First-principles data

DFT (r2SCAN) predicts that V_O + H near the interface of a-La$_2$O$_3$ on a-SiO$_2$ (0.3 Å into the a-SiO$_2$ from interface 1) (remark: one site in one model; the passivant doesn't stay bonded at the defect; includes a wider rearrangement of the stack; an unsure charge correction; its depth differs with its charge; not checked against measurements) has an E$_b$(H) referenced to H interstitial 3.5 Å inside a-SiO$_2$, bound > 0, E$_F$ = E$_V$ of a-La$_2$O$_3$ of -0.36 eV.